Computed values

DFT (r2SCAN) gives PbTiF₆ [Fm3̄m] (+3% [001] uniaxial strain, lateral dimensions fixed) a calculated minimum direct band gap of 4.404 eV.
PET-OMat-S (machine-learned potential) gives ScPdPtZn [F4̄3m] an average volume per atom of 16 Å³ per atom.
PET-OMat-S (machine-learned potential) predicts that ordered Ga₀.₇₅Al₀.₂₅N [Amm2] (-1.5% uniaxial deformation along [001]) has a strain-induced change in total energy of 1.435 meV atom⁻¹ and a uniaxial stress (+ tensile, − compressive) of -2.605 GPa.
PET-OMat-S (machine-learned potential) gives Pb3SSe2 [C2/m] an average volume per atom of 29 Å³ per atom.
hybrid DFT (HSE06) predicts that SnPbSi₂O₈ [Cmm2] (in the unit cell of SnGeSi₂O₈) has a calculated minimum direct band gap of 3.830 eV.
DFT (PBEsol) predicts that CaIn₂Se₄ [Fd3̄m] has an average volume per atom of 28 Å³ per atom.
vdW-DF3-opt2 predicts that Sc₂HfPd [P4/mmm] (in the unit cell of Sc₂HfCu) has an electronic DOS in a window of about ±0.2 eV centered on the Fermi energy of 1.195 states/eV per atom and an average band velocity magnitude at EF of 2.766 10⁵ m/s.
MS1 predicts that Ti₂TaAl₃ [P2/m] has an average volume per atom of 16 Å³ per atom.
GAM gives RhGaS [Pmn2₁] a bulk modulus B of 69 GPa.
DFT (PBEsol) gives FeNi₅Zn₂C₂ [I4/mmm] an average volume per atom of 10 Å³ per atom.
r2SCAN+SOC gives BGe2P [I-42d] (remark: doubtful: it includes the strain energy of another functional's geometry) an enthalpy of formation of 0.0 eV atom⁻¹.
hybrid DFT (HSE06) predicts that LaTlSSe [R3m] has an average volume per atom of 31 Å³ per atom.